Calculated properties

Crystal	Symmetry	System	Method	Remark	Result
Pt$_{3}$S$_{2}$Se$_{2}$Te$_{2}$	C2/m, no. 12	-	PET-MAD-S 1.6 (machine-learned potential)	doubtful: it relaxed to a cell whose proportions differ from the given one's by over 8%	lowest ω$_{opt}$(Γ) (< 0 if imaginary) 53.24 cm⁻¹
CrGe$_{2}$F$_{6}$	P$\bar{1}$, no. 2	-	HSE	-	calculated max. energy gap near E$_{F}$ 3.308 eV; calculated HOMO-LUMO energy gap ΔE$_{HL}$ 3.308 eV; largest single-site spin moment (m$_{max}$) 3.357 Bohr magnetons
L12 titanium trialuminide	Pm$\bar{3}$m, no. 221	Hf incorporated on the Ti sublattice (HfTi), 1-in-8 replacement	optPBE-vdW	-	DOS within ~0.4 eV of E$_{F}$ 0.551 states/eV per atom
CoNiAu2Sn8	I4/mmm	-	r²SCAN+rVV10	-	mean atomic volume 22 Å3/atom
Y4C2Te	-	(11-20) film, about 7 Å thick (on the ordered crystal's own axes), with Se for the outermost Te	HSE	-	calculated energy band gap 0.0 eV
silver tin selenide Ag$_{4}$Sn$_{2}$Se$_{5}$	P$\bar{1}$, no. 2	P incorporated on the Se sublattice (PSe) (next to 6 Sn), 1-in-15 replacement	GGA-PBEsol	-	DOS within ~0.4 eV of E$_{F}$ 0.456 states/eV per atom
ZrRhNiIn intermetallic	F$\bar{4}$3m, no. 216	-	r²SCAN+rVV10	-	DOS within ~0.4 eV of E$_{F}$ 0.747 states/eV per atom
calcium iridium oxide CaIrO$_{4}$	P2$_{1}$/c, no. 14	-	HSE	-	DOS within ~0.4 eV of E$_{F}$ 0.137 states/eV per atom; spin polarisation in the vicinity of the Fermi level 92.97 %; largest single-site spin moment (m$_{max}$) 0.428 Bohr magnetons
tantalum niobium vanadium nitride TaNb$_{2}$VN$_{4}$	Pmm2, no. 25	-	rSCAN	-	calculated HOMO-LUMO energy gap ΔE$_{HL}$ 0.000 eV
Mg$_{3}$Zr$_{2}$Ga$_{3}$ intermetallic	Pmmm, no. 47	-	r²SCAN	-	unit-cell parameter a 4.037 Å; unit-cell parameter b 4.237 Å; lattice constant c 8.704 Å
zircon-type yttrium orthovanadate	-	Pt incorporated on the vanadium sublattice (Pt$_\text{V}$), 25% Pt substitution	WC	-	total magnetization of the cell 1 Bohr magnetons; largest single-site spin moment (m$_{max}$) 0.424 Bohr magnetons
Au$_{7}$Zn intermetallic	Fm$\bar{3}$m, no. 225	Hg incorporated on the Zn sublattice (HgZn), 1-in-4 replacement	DFT-LDA	doubtful: it includes the strain energy of another functional's geometry	substitutional energy 0.5 eV
Sr$_{6}$PtBi$_{2}$ intermetallic	P$\bar{6}$2m, no. 189	(10$\bar{1}$0) facet, t$_{film}$ = 22.9 Å	r²SCAN	-	surface energy per unit area 0.4 J/m2
ordered Al$_{0.125}$In$_{0.875}$	P$\bar{6}$m2, no. 187	-	GGA-PBEsol	-	DOS within ~0.4 eV of E$_{F}$ 0.457 states/eV per atom; ΔH$_{mix}$ from the P63/mmc end members Al and In 56.71 meV atom⁻¹
Ta2NbO6	P42/mnm	(100) surface, 9.9 Å film	DFT-LDA	-	calculated energy band gap 0.2 eV
Bi$_{2}$O$_{2}$BrI	P4mm, no. 99	-	DFT-LDA	-	harmonic average of the effective mass of holes over crystal directions 0.685 m_0